{"formula": "BaSrCa8", "sg": "P4/m", "case": "H_{i}[0] defect, 30 atoms per supercell", "xc": "PBE+D3(BJ)", "density of states within about 0.4 eV of the Fermi energy [states/eV per atom]": 1.125}
{"formula": "TiCoGe", "sg": "P-62m", "xc": "DFT-r2SCAN", "density of states within about 0.4 eV of the Fermi energy [states/eV per atom]": 0.650, "spin polarization around the Fermi energy [%]": 1.90, "max. atomic spin moment m_s [μ_B]": 0.740}
{"formula": "C11b Hf2Cu", "case": "biaxially strained by -0.8% in the (001) plane", "xc": "DFT-PBEsol", "density of states within about 0.4 eV of the Fermi energy [states/eV per atom]": 0.586}
{"formula": "AlVN2H", "sg": "P-6m2", "case": "v_{V}[0] defect, +2% biaxial strain in the (0001) plane of the ordered structure, 35-atom supercell", "xc": "PW91", "density of states within about 0.4 eV of the Fermi energy [states/eV per atom]": 0.221, "total magnetic moment per cell [μ_B]": 0.003, "max. atomic spin moment m_s [μ_B]": 0.001}
{"formula": "HfTa2NbN4", "sg": "P-6m2", "case": "Zr_{Hf} defect, 1 out of 4", "xc": "DFT-PBEsol", "density of states within about 0.4 eV of the Fermi energy [states/eV per atom]": 0.234}
{"formula": "ZrCoH3", "sg": "Cmcm", "case": "Ni_{Co} defect, dopant: Ni, 25%", "xc": "DFT-PBEsol", "density of states within about 0.4 eV of the Fermi energy [states/eV per atom]": 0.412, "spin polarization around the Fermi energy [%]": -4.03, "max. atomic spin moment m_s [μ_B]": 0.421}
{"formula": "TiTaAl6", "sg": "Cmmm", "case": "Ti_{Al}[0] defect (site 3 of 3), +1.5% biaxial strain in the (001) plane ({110} in the parent tetragonal cell), 32-atom supercell", "xc": "DFT (LDA)", "density of states within about 0.4 eV of the Fermi energy [states/eV per atom]": 0.364}
{"formula": "Pd2As", "sg": "P31m", "case": "Si_{As} defect (site 1 of 2), 1 out of 9", "xc": "DFT-r2SCAN", "density of states within about 0.4 eV of the Fermi energy [states/eV per atom]": 0.462}
{"formula": "SnGe", "sg": "P-3m1", "case": "Sb substituting for Ge, 1 in 18", "xc": "DFT-PBE", "density of states within about 0.4 eV of the Fermi energy [states/eV per atom]": 0.225}
{"formula": "TaMoS3Se", "sg": "P3m1", "xc": "r2SCAN+D3(BJ)", "remark": "doubtful", "density of states within about 0.4 eV of the Fermi energy [states/eV per atom]": 0.332}
{"formula": "delta′-NbN", "sg": "P63/mmc", "case": "S substituting for N, 1 in 18", "xc": "DFT-PBE", "density of states within about 0.4 eV of the Fermi energy [states/eV per atom]": 0.231}
{"formula": "TiMoSe2Te2", "sg": "P3m1", "case": "Se_{Te}[0] defect (next to 3 Mo), 24 atoms per supercell", "xc": "r2SCAN+D3(BJ)", "density of states within about 0.4 eV of the Fermi energy [states/eV per atom]": 0.296}